Formula  Space group  Theory  Calculated band-gap energy [eV]
NaMgN (sodium magnesium nitride)  P4/nmm, tetragonal  HSE06  1.74